According to GGA-PBE, In2Ga2Al3As7 in I-4m2, #119 has a computed band gap of 0.50 eV.

At the GFN1-xTB (tight binding) level, GeSi3C3Sn in P3m1, #156 (under uniaxial strain of -0.8% in the [11-20] direction) shows a density of states within about 0.2 eV of the Fermi level of 0.075 states/eV per atom, an energy relative to the unstrained cell of 0.684 meV/atom and a uniaxial stress, positive in tension of -1.679 GPa.

According to PET-OMAD-S (machine-learned potential), Ge7Si in Pmn21, #31 has a formation energy of 0.01 eV per atom.

At the WC level, a free-standing 2D crystal of BaGeO2 (same cell size and shape as PbGeO2) (remark: doubtful: the pseudopotential, basis or grid may have caused an error) shows a mean electron effective mass of 1.35 electron masses.

According to r²SCAN, AlB2-type TiB2 in P6/mmm (-1% biaxial strain in the (11-20) plane) (remark: without LO-TO splitting) has a highest zone-center phonon frequency of 920 cm⁻¹.

At the GGA-PBE level, SnGeSeTe in P4mm, #99 (under uniaxial strain of -1.5% in the [100] direction) shows a computed smallest direct gap of 0.467 eV.

At the DFT-LDA level, rocksalt NaH (under biaxial strain of -0.5% in the (001) plane) shows an energy relative to the unstrained cell of 0.153 meV/atom and a mean in-plane stress, positive in tension of -0.389 GPa.

According to PET-OMat-S (machine-learned potential), RuCuAl in I4mm, #107 has a lowest optical phonon at the zone centre (negative if imaginary) of 180.6 cm⁻¹.